Computed values

[HSEsol] Ca₂F₂S, (112̄0) slab, about 10 Å thick (on the ordered crystal's own axes): theoretical band-gap energy = 4.0 eV
[DFT (r2SCAN)] Hf₃N₈Zr₅ in P1̄, neutral nitrogen vacancy defect (site 2 of 4), 32-atom cell: DOS within ~0.4 eV of EF = 0.314 states/eV per atom
[r2SCAN+SOC] Sc4SbTe3 in Cmmm, As substituting for Sb, 1 in 4 (remark: doubtful: it includes the strain energy of another functional's geometry): substitution energy E_sub = -1.2 eV
[optB88-vdW] (101̄0)-oriented Al₃In₂RhY₃ surface in P6̄2m, 12.3 Å film: vacuum work function = 3.7 eV
[hybrid DFT (HSE06)] (010)-oriented Hf₂NTi surface in Immm, 10.2 Å film: theoretical band-gap energy = 0.0 eV
[DFT (r2SCAN)] Lu4Te3S3O in C2: mass per unit volume = 7.303 g/cc, mean distance to the closest neighbouring atom = 2.564 Å, a-axis length = 6.432 Å, length of lattice vector b = 13.60 Å, cell length c = 6.374 Å, ∠(a, c) of the conventional cell = 103.0 deg
[r2SCAN+SOC] GaIrLaY in Amm2: volume = 24 Å^3/atom
[hybrid DFT (HSE06)] Cd4AsSe2I in I-42m: theoretical band-gap energy = 1.2 eV
[N12] AlAu in P4/nmm: DOS within ~0.4 eV of EF = 0.272 states/eV per atom
[r2SCAN+D3(BJ)] Hf₂Se₈TiZr in P2/m, nanosheet, 1 layer: ionization energy = 5.8 eV
[DFT (r2SCAN)] YCoIn5 in P4/mmm, neutral Co vacancy, 28-atom cell: DOS within ~0.4 eV of EF = 0.416 states/eV per atom
[SevenNet-0 (machine-learned potential)] 1T-titanium(IV) sulfide in P3̄m1, zinc at the titanium position, 1 in 9 (remark: doubtful: it includes the strain energy of another functional's geometry): substitution energy E_sub = 3.7 eV